Formula  System  Method  Remark  Result
amorphous SiO2 surface bearing 4.1 OH groups per nm²  reaction [CH3O3S]* + HfCp(NMe2)3 → NMe2* + [CH3O3S]Hf(C5H5)(NMe2)2 (HfCp(NMe2)3 = (cyclopentadienyl)tris(dimethylamido)hafnium) at a full inhibitor layer of methanesulfonic acid (bound by MeSO3H + OH* → CH3SO3* + H2O; 3.4 per nm²), supercell area 1.45 nm², p_gas = 10 Pa  transition-state theory on rev-vdW-DF2//r2SCAN+rVV10  not checked against measurements; an unconfirmed saddle; one patch of a glass that a learned potential made; the slab has a lower form; with estimated vibrations  log10(net TOF / s⁻¹) at 150 °C, without competing reactions -16.4; log10(net TOF / s⁻¹) at 250 °C, without competing reactions -14.3; log10(net TOF / s⁻¹) at 350 °C, without competing reactions -12.8
amorphous Si3N4 with 4.3 NH2 and 4.3 NH per nm²  reaction N-H* + HfCp2Cl2 → N-Hf(C5H5)Cl2* + CpH (HfCp2Cl2 = dichlorobis(cyclopentadienyl)hafnium), 1.16 nm² cell, gas at 10 Pa  transition-state theory on rev-vdW-DF2//r2SCAN+rVV10  this method missed its lab check on sticking probabilities; a higher saddle may lie on the way; its edge-sharing tetrahedra may be unusually reactive; one patch of a glass that a learned potential made; the adsorbed and transition states count from slightly different forms of the surface; the slab has a lower form; with estimated vibrations  log10(net TOF / s⁻¹) at 150 °C, without competing reactions -12.7; log10(net TOF / s⁻¹) at 250 °C, without competing reactions -10.7; log10(net TOF / s⁻¹) at 350 °C, without competing reactions -9.4; log10(net TOF / s⁻¹) at 450 °C, without competing reactions -8.4